BNi3 [#62] | a learned potential, quasi-harmonic to first order, on a structure that the potential relaxed and DFT didn't | thermal expansion along c at 300 K by a learned potential 8.9 10⁻⁶/K